Computed values

single Hf-for-Ir substitution 3.5 Å under the terminating Si plane of IrSi(011), axes chosen so that b < a < c / RPBE on rescaled rev-vdW-DF2 geometries (remark: the same calculation in rev-vdW-DF2 missed its lab check on pure metals; a whole plane shifted sideways, so it may depend on the slab's size) / E_sub (Hf replacing Ir, solid Hf and Ir as references) 0.11 eV
amorphous In-Ga-Zn oxide (In:Ga:Zn = 5:1:3), O atom (neighbours In at 2.07 Å (which has 5 O), In at 2.09 Å (6 O), In at 2.20 Å (6 O); 3.6 Å from the defect) at an O vacancy (charge 0; the missing O was bonded to 2 In, 1 Ga and 1 Zn; nearest metals In at 1.6 Å, In at 2.0 Å, Zn at 2.5 Å, Ga at 2.8 Å and Zn at 3.6 Å) / r2SCAN with half a core hole (remark: such values missed their lab check; a learned potential made the glass) / O K-edge XAS onset shift vs. the same atom in the defect-free structure -0.66 eV / O K-edge absorption centroid shift relative to the same atom without the defect 0.07 eV
interstitial H in non-crystalline In-Zn oxide of metal ratio In:Zn = 5:1, mean over samples, E_F = E_c, versus ½H2 / DD-PBE0 (remark: a learned potential made the glass; not checked against measurements) / minimum formation energy among the sites for charge +1 -1.36 eV / energy of formation at the most favourable site (charge -1, only the hydride included at -1) 0.70 eV
amorphous Al2O3 with 7.2 OH/nm², reaction W(CO)6 → W(CO)5* + CO, 1.11 nm² supercell / ωB97M-V//r2SCAN+rVV10 (remark: not checked against measurements; one patch of a glass that a learned potential made; other bonds change too; the slab has a lower form) / reaction energy before product desorption, relative to the separated reactants -0.20 eV / net reaction energy with reactants and products at infinite separation 0.02 eV / reaction energy for desorption of the gaseous product 0.21 eV
antipolar Pbca phase of Hf0.5Zr0.5O2 with Ca substituted on 3.12% of the cation sites and 1.56% of the O sites vacant for charge compensation, coherent with the (001) plane of the polar phase at -2% biaxial strain, in its own most stable orientation, one SQS supercell (Zr16Hf15CaO63) / r2SCAN+rVV10 (remark: not checked against measurements) / relative energy with respect to the ferroelectric Pca2_1 film -46.3 meV per formula unit
H-covered 4H-SiC(000-1) with bilayer steps, apart from the reacting sites, reaction SiHCl3(g) → SiCl3* + H* (dissociative adsorption; SiCl3 goes to the C atom and H to the Si atom) at an atom of a step's edge and the lower terrace's nearest (bare Si and bare C), 2.62 nm² surface cell / r2SCAN+rVV10 (remark: this method missed its lab check on barriers; no saddle was found) / activation barrier relative to the start of the reaction pathway 0.00 eV
chd adsorbed on Si-terminated C54-TiSi2(111), chd: 1,3-cyclohexadiene / rev-vdW-DF2 (remark: this method missed its lab check) / adsorption energy ΔE_ads (exothermic negative) -0.86 eV / formation energy w.r.t. CH4(g) + H2(g) 5.69 eV
VO + Br⁺ + 2e⁻ channel in the electron ionization of gas-phase VOBr / CCSD(T)//ωB97X-D3(BJ) (remark: not checked against measurements; some of this molecule's thresholds have a large triples correction) / thermodynamic threshold (T = 0 K) 15.51 eV
aqueous half-reaction [VO2Cl2(OH)]²⁻ + H⁺ + e⁻ ⇌ [VOCl2(OH)2]²⁻ / PBE0-D3(BJ)/SMD//B3LYP-D4 with no outer waters (remark: the same calculation in ωB97M-V/SMD missed its lab check; the method's mean absolute error on like measurements is 0.38 V) / standard redox potential (vs. SHE) 0.84 V
β-Si3N4 [P63/m], interstitial N, net spin 1 μB at charge +2 and 0 μB at charge +1 / DFT (r2SCAN) (remark: one charge would lose its carrier to a band) / total mass-weighted distortion ΔQ (+2/+1) 3.34 amu^½ Å / maximum displacement of any atom between the q = +2 and q = +1 geometries 0.40 Å
polar orthorhombic ZrO2 (space group Pca2_1) with 6.25% of the cations replaced by Al and 3.12% of the anions replaced by F, cell relaxed to zero stress, single Zr30Al2O62F2 SQS, all units switched together through Pbcm, oxygen penetrating the cation planes / r2SCAN+rVV10 / V‡ per cation site 32.80 Å3 / calculated VBM–CBM gap (at the transition state) 4.46 eV
amorphous InGaZnO4 with a low mass density of 5.24 g cm⁻³, O atom (bonded to 2 Ga and 2 Zn; to 2 Ga and 1 Zn without the defect; 2.51 Å from the defect) at an O vacancy holding one H (charge -1; as H on metal; the missing O was bonded to 1 In, 1 Ga and 1 Zn; nearest metals In at 1.5 Å, Ga at 1.7 Å, Zn at 1.9 Å, Zn at 3.4 Å and Zn at 3.4 Å) / LAK on r2SCAN geometries (remark: such values missed their lab check; a learned potential made the glass; metals trap two of the electrons, and in HSE06 such forms are almost never as stable as charge +1) / ¹⁷O quadrupole coupling constant (C_Q) 4.49 MHz
the gas-phase dissociative ionization e⁻ + NH2I → NH2⁺ + I + 2 e⁻ / CCSD(T)//ωB97X-D3(BJ) (remark: not checked against measurements) / thermodynamic threshold (T = 0 K) 12.92 eV
diamond cubic silicon, complex of substitutional tin and substitutional sulfur, spin-polarized, total moment 0 μB at charge state +2 and 1 μB at charge state +1 / DFT (r2SCAN) (remark: other motions may carry the capture; such barriers missed their lab check, and real ones can be far lower) / non-radiative electron-capture barrier by Marcus theory, starting from charge state +2 1.62 eV
the reaction CH3CH* + O* → CH3C* + OH* on Ir(211) / harmonic transition-state theory on optB88-vdW//rev-vdW-DF2 (remark: the same calculation in rev-vdW-DF2 missed its lab check on barriers) / 200 °C forward rate constant per site at unit coverages, log10(k/s⁻¹) -5.2 / 300 °C forward rate constant per site at unit coverages, log10(k/s⁻¹) -2.1 / 400 °C forward rate constant per site at unit coverages, log10(k/s⁻¹) 0.1 / log10 of the site-normalized backward rate constant in s⁻¹ at unit coverages, 300 °C -3.7
clean (110) surface of molybdenum, reaction Mo(CO)6 → Mo(CO)5* + CO* at a full inhibitor layer of methanethiol (bound by MeSH → CH3S* + ½ H2; 7.8 per nm²), surface cell area 1.54 nm², p = 10 Pa / transition-state theory on r2SCAN+rVV10 (remark: not checked against measurements; a by-product's leaving isn't counted; from a constrained structure, not a true saddle; the product can fall back, so it assumes a further step that takes 1 s; with estimated vibrations) / common logarithm of the net per-site reaction rate in s⁻¹ at 150 °C, competition from other reactions ignored -21.1 / common logarithm of the net per-site reaction rate in s⁻¹ at 250 °C, competition from other reactions ignored -20.0 / common logarithm of the net per-site reaction rate in s⁻¹ at 350 °C, competition from other reactions ignored -19.2
polar orthorhombic (Pca21) HfO2 with Mg on 3.12% of the cation sites and compensating vacancies on 1.56% of the O sites, (111) film at +1% biaxial strain, one quasi-random Hf31MgO63 cell / DFT (LDA) (remark: not checked against measurements) / a-axis lattice parameter 5.198 Å / lattice constant b 5.000 Å / lattice parameter c 5.021 Å
WSi2 [I4/mmm], C11b structure, in compression along [001], other stresses relaxed / DFT (r2SCAN) (remark: past the first instability in r2SCAN) / separation r(Si–Si) of the neighboring atoms pulled apart most under compression to 30% strain 2.703 Å
W(110) + 8.0 F nm⁻² (terrace), etch step *WF5 + *F → WF6(g) (the W is an adatom, and takes F from the terrace), 1.13 nm² surface cell / r2SCAN+rVV10 / change in zero-point energy from initial state to transition state 0.00 eV / ΔZPE of reaction with the products at infinite separation 0.01 eV
hydroxylated wurtzite ZnO(0001), with 5.6 bridging OH per nm², Si atom (in ClH2Si; bonded to 2 H and Cl, and to O of the surface) of the adsorbed product of the step O-H* + SiH2Cl2 → O-SiH2Cl* + HCl, coverage 0.92 per nm² / HSE06 ΔSCF on r2SCAN+rVV10 geometries (remark: its lab check passed, but had no case like this; the slab has an unscreened polarization field; the slab's own field lowers the top's lines by roughly 0.2 eV against the substrate's; the product may have lower forms) / Si 2p3/2 XPS binding energy referred to the vacuum level of the surface before adsorption and calibrated to a single measured peak 105.52 eV
YF3 in its bulk form [Pnma], etch reaction YF3(s) + H(Me2amd)(g) → YF2(Me2amd)(g) + HF(g) (Me2amd = N,N'-dimethylacetamidinate) / RPBE//r2SCAN+rVV10 (remark: only r2SCAN+rVV10 has a lab check's verdict) / overall reaction energy, normalised to the number of atoms removed 2.78 eV
C (carbon) [Fd-3m, no. 227], substitutional zirconium, charge-neutral / DFT (r2SCAN) / minimum principal value of the onsite force-constant tensor Φ_ii of the zirconium atom 23.3 eV/Å² / intermediate principal value of the onsite force-constant tensor Φ_ii of the zirconium atom 63.9 eV/Å² / largest eigenvalue of the on-site force-constant matrix of Zr 63.9 eV/Å²
dissociative electron ionization of gaseous Ga(O2CH) to rearranged O2CH⁺ + Ga + 2e⁻ / PBE0-D3(BJ)//ωB97X-D3(BJ) (remark: not checked against measurements) / thermodynamic threshold (T = 0 K) 12.27 eV
an O vacancy holding one H in amorphous In-Zn oxide (In:Zn = 1:2), charge -1, with H bonded to Zn at 1.72 Å, Zn at 1.98 Å, In at 2.06 Å, and 2.67 Å from the nearest O / DFT (r2SCAN) (remark: a learned potential made the glass; this method's wavenumbers just missed their lab check) / highest H vibrational frequency in the harmonic approximation 1232 cm⁻¹ / Bader atomic charge of H -0.46 e
atomic H adsorbed on bare bixbyite In2O3(111), 0.56/nm² coverage / r2SCAN+rVV10 (remark: not checked against measurements; a self-trapped state could be lower; the gap nearly closes, so it's sensitive to the cell and method) / adsorbate binding energy E_b (more negative = stronger binding) -3.54 eV / adsorption energy with respect to 1/2 H2(g) -1.20 eV
B-covered Ru(10-15) surface (atomic B adlayer), surface cell area 1.35 nm² / rev-vdW-DF2 (remark: the surface itself rearranges; may be far too high, as forms that rebuild the surface were set aside) / mean formation energy per adsorbate at 17.7 per nm², against BH3(g) and H2(g) -1.50 eV / mean formation energy per adsorbate at 20.7 per nm², against BH3(g) and H2(g) -1.45 eV
the aqueous oxidation of the Ga-Sb bond of GaCl2(H2O)-SbH2 (a cluster model of GaSb) by Br2, 3 further explicit waters, etchant at 1 mol/L, multistep oxidation / ωB97M-V/SMD//B3LYP-D4 (remark: this method missed its lab check; includes the metal's uptake of water; the metal may hold too few waters) / E_elec(RC) rel. to isolated reactants -32.4 kJ mol⁻¹ / electronic energy of the first intermediate relative to the separated reactants (with the bond whole and no new group other than water on the metal after the oxidant has split) -214.6 kJ/mol / electronic energy of the second intermediate relative to the separated reactants (with the bond whole and no new group other than water on the metal after the oxidant has split) -250.6 kJ/mol / electronic energy change from the separated reactants to transition state 3 (Ga-Sb bond dissociation) -253.1 kJ mol⁻¹ / electronic energy of the product complex relative to the isolated reactants -315.2 kJ mol⁻¹
elementary step Ta(HCl)(NH)Cl3(ad) → Ta(NH)Cl3(ad) + HCl(ad) on ε-TaN(10-11) terminated by N atoms / rev-vdW-DF2 (remark: this method missed its lab check; a reactant or product has no intact minimum) / intrinsic activation energy of the surface step, from the adsorbed reactant 0.06 eV
amorphous ZrO2 on amorphous Al2O3, O atom (bonded to 3 Zr at 2.08 to 2.31 Å; 5.2 Å from the defect's centre; 4.5 Å into the amorphous ZrO2 from the interface) at an O vacancy (charge +1; spin moment 1 μB; 1.7 Å into the amorphous ZrO2 from the interface) in a stack / PBEsol ΔSCF on HSE06 geometries (remark: atoms' shifts narrowly missed their lab check; one small model of the interface; includes a wider rearrangement of the stack; the carrier is trapped on other atoms nearby) / O 1s chemical shift due to initial-state effects, relative to the same atom in the defect-free system 0.56 eV / final-state (screening) contribution to the O 1s binding energy shift relative to the same atom in the defect-free structure -0.02 eV
(Mg, Ta) co-doped anatase TiO2 (1 Mg_Ti + 2 Ta_Ti in 8 f.u.), stress-free Cm phase, most stable arrangement tested, ideal anatase frame with a ≤ b / DFT (PBEsol) (remark: the same calculation in r2SCAN+rVV10 missed its lab check; the cell is polar, so this may be a frozen ferroelectric's response) / soft-mode frequency along the a axis 50 cm⁻¹ / wavenumber of the soft transverse optical phonon polarised along b 44 cm⁻¹ / c-axis soft-mode frequency 307 cm⁻¹ / soft-mode fraction of the ionic dielectric constant along a 0.32 / fraction of the b-axis ionic permittivity due to the soft mode 0.32 / relative weight of the soft mode in the phonon part of the permittivity (E ∥ c) 0.15
gaseous Nb(NtBu)H2, name: (tert-butylimido)dihydridoniobium / r2SCAN-D4//ωB97X-D3(BJ) (remark: not checked against measurements; a ground state's spin is unsure) / adiabatic IP (cation undergoes rearrangement) 7.01 eV
hydroxylated monoclinic ZrO2(-111), with 4.5 bridging OH per nm², reaction O-H* + MoOF4 → O-MoF4(OH)*, 1.33 nm² cell, gas at 10 Pa / transition-state theory on HSE06-D3(BJ)//r2SCAN+rVV10 (remark: r2SCAN+rVV10 missed its lab check on sticking probabilities; includes a rearrangement of the surface; other bonds change too; the product can fall back, so it assumes a further step that takes 1 s; with estimated vibrations) / common logarithm of the net per-site reaction rate in s⁻¹ at 150 °C, competition from other reactions ignored -6.7 / common logarithm of the net per-site reaction rate in s⁻¹ at 250 °C, competition from other reactions ignored -4.2 / common logarithm of the net per-site reaction rate in s⁻¹ at 350 °C, competition from other reactions ignored -3.6 / common logarithm of the net per-site reaction rate in s⁻¹ at 450 °C, competition from other reactions ignored -3.1